DFT results

[r²SCAN+rVV10] Te₂O₅(100) on Ca₂Si(001): work of separation = 4.16 J/m², shortest distance across = 1.67 Å, interface dipole = 4.03 eV